transition-state theory on r2SCAN+rVV10 gives the reaction O-H* + RuCp2 → O-Ru(C5H5)* + CpH (RuCp2 = bis(cyclopentadienyl)ruthenium) at a full inhibitor layer of bis(dimethylamino)dimethylsilane (bound by SiMe2(NMe2)2 + H* → SiC4H12N* + C2H7N; 0.7 per nm²) on methylated amorphous SiO<sub>2</sub> as a model for SiOCH, with 2.8 Si–CH<sub>3</sub> nm⁻² and 1.4 OH nm⁻² (1.45 nm² surface unit cell, gas-phase pressure of 10 Pa) (remark: not checked against measurements; one patch of a glass that a learned potential made; the slab may have a lower form; with estimated vibrations) a lg(k<sub>des</sub>/s⁻¹) for gaseous product desorption, T = 250 °C of 4.7 and a log10 of the reactive sticking probability at 250 °C of -24.5.